Calculated properties

According to PBEsol on HSE06 geometries, Hf on La's site next to Hf on La's site in hexagonal La2O3 (P-3m1) (charge -1, spin 1/2, about C1 symmetry, nucleus: La with 7 O at 2.29 to 2.66 Å, 6.62 Å from the atom with the most spin) (remark: this charge is never the stable one; the cell is far too small for this state; the isotropic part lacks core polarization) has an isotropic hyperfine constant a_iso of ¹³⁹La of 25.3 MHz and an anisotropic ¹³⁹La hyperfine coupling constant b (A∥ = a + 2b) of -0.39 MHz.